Computed values

InGaAlSb3 (Cm) ([001] axis strained uniaxially by -3%) was studied in DFT-HSE06 (remark: doubtful: the k-mesh, or the interpolation on it, may be too coarse), where its calculated min. direct gap equals 0.978 eV. α-Li3N ((0001) biaxial strain, ε = +1.2%) was studied in GW (G0W0 from PBE), where its calculated min. direct gap equals 1.946 eV.